First-principles data

CuGe₂ [C2/m]; DFT (r2SCAN); energy of formation 0.3 eV/atom
Sc2CuInO5 [P3m1]; DFT-PBEsol (remark: doubtful: it includes the strain energy of another functional's geometry); energy of formation -2.3 eV/atom